Computed values

| compound | system | method | remark | result |
|---|---|---|---|---|
| amorphous 3:1:1 indium-gallium-zinc oxide | O atom (bonded to 1 In and 2 Zn; to 2 In and 2 Zn without the defect; 2.84 Å from the defect) at an O vacancy holding one H (charge +1; as H on metal; the missing O was bonded to 1 In and 3 Zn; nearest metals Zn at 2.0 Å, Zn at 2.1 Å, Zn at 2.4 Å, In at 2.5 Å and In at 3.0 Å) | DFT (r2SCAN) | not checked against measurements; a learned potential made the glass; without the cell's charged background, about 0.2 eV higher per unit of positive charge; with the core hole its sign may differ | initial-state ΔBE(O 1s) vs. the O mean in the defect-free film -0.06 eV; initial-state ΔBE(O 1s) vs. the same atom without the defect 0.08 eV |
| amorphous WO3 with 4.1 OH/nm² (model of the native oxide on W) | reaction O-[C5H13O2Si]* + Ru(EtCp)2 → O-Ru(EtCp)* + [C5H13O2Si]EtCp (Ru(EtCp)2 = bis(ethylcyclopentadienyl)ruthenium) at a full inhibitor layer of trimethoxy(propyl)silane (bound by Si(nPr)(OMe)3 + H* → SiC5H13O2* + CH4O; 2.0 per nm²), less one molecule per cell,, 1.46 nm² supercell | HSE06-D3(BJ)//r²SCAN+rVV10 | not checked against measurements; from a constrained structure, not a true saddle; one patch of a glass that a learned potential made | transition-state energy relative to the separated reactants 4.14 eV; activation barrier from the adsorbed state 5.31 eV |
| gaseous SiF2(OtBu)⁻ | singlet, anion of: (tert-butoxo)difluorosilicon | ωB97X-D3(BJ) | - | ZPVE 3.576 eV |
| anatase-type TiO2 containing 1 oxygen vacancy and 2 Ti-site Al for every 8 formula units | lowest arrangement found, (101) film at +2% biaxial strain, space group P-1, the ideal anatase cell's axes | DFT (PBEsol) | not checked against measurements; for one orientation of the dopants | a 3.385 Å; lattice parameter b 3.719 Å; c-axis length 10.439 Å; volume per formula unit 32.02 Å^3; maximum deviation from 90° of the angles between lattice vectors 12.1 deg |